ScSbS3 (space group C2/m)
functional: PBE+D3(BJ)
mean bond length between the Sc site and its 5 nearest neighbours: 2.634 Å